Calculations on Pt₂Sc₅ (space group C2/c) with DFT-r2SCAN yield a shear modulus μ of 21 GPa and an E of 58 GPa.